Within r2SCAN, WCo6Si (P-6m2) (remark: the magnetic order is undecided) is found to have a maximum local magnetic moment of 1.30 μ_B, a magnetisation μ_0M of 0.75 T, an absolute value of the spin polarization at E_F of 7 % and an energy change from FM to the most stable non-FM ordering of 3 meV per magnetic atom.
intermetallic FeGa2Al (Cmmm) was studied in r2SCAN, where its volume equals 15 A^3/atom.
In experiments on TeO2 (P41212), the Young's modulus is 45 GPa. In experiments on TeO2 (paratellurite, P41212), the shear modulus is 20.4 GPa (298 K, isotropic average). Within r2SCAN+D4, TeO2 (P21/c) is found to have a shear modulus G of 17 GPa and a Young's modulus E of 43 GPa.
When MgIn2Te4 (β-Cu2HgI4 type, I-42m) is measured, the density is 5.39 g/cm³. Within r2SCAN+rVV10, magnesium indium telluride (MgIn2Te4) (I-4) is found to have a D_calc of 5.15 g/cm^3, an energy above the lowest-energy combination of other phases of -11 meV/atom and a cohesive energy of 3.05 eV/atom.
bismuth protactinium sulfide (BiPa2S6) (P-3) was studied in HSE06, where its calculated band gap equals 0.7 eV.
Within r2SCAN+rVV10, the (110) surface of CdSnAs2 (Pna21) is found to have a surface formation energy of 0.6 J/m².
Within r2SCAN, CoPd5Pb4Se2S2 (P-1) is found to have a volume of 21 A^3/atom.
aluminum hafnium vanadium oxide (AlHfVO6) (P21/c) was studied in r2SCAN, where its calculated min. direct gap equals 3.72 eV.
ZnGa2SiO6 (Aem2) was studied in r2SCAN, where its magnetization M equals 0.0 μB per atom.
Within r2SCAN, the (311) surface of VMo (Fd-3m) is found to have a surface formation energy of 3.2 J/m².
Within r2SCAN, hafnium silver boride (Hf2Ag3B3) (Cmcm) is found to have a formation enthalpy of -0.6 eV/atom.
Y3NiHfN5 (C2/m) was studied in r2SCAN, where its calculated band gap equals 0.4 eV.
Within r2SCAN, Sr4Ru2TeO12 (C2/m) is found to have an energy lowering from the most stable collinear to a spiral spin structure of 0.4 meV per magnetic atom.
Within r2SCAN+U, cobalt palladium titanium oxide (CoPdTiO6) (P312) is found to have a calculated band gap of 0.7 eV.
Within r2SCAN, Ba2Fe3CdAs4 (P4/nmm) is found to have a bulk modulus of 57 GPa.
Within r2SCAN, tantalum molybdenum chromium carbide (TaMoCrC) (P63mc) is found to have a maximum local magnetic moment of 3.34 μ_B, a magnetisation μ_0M of 0.00 T, an absolute value of the spin polarization at E_F of 0.00 % and an energy change from FM to the most stable non-FM ordering of -122 meV per magnetic atom.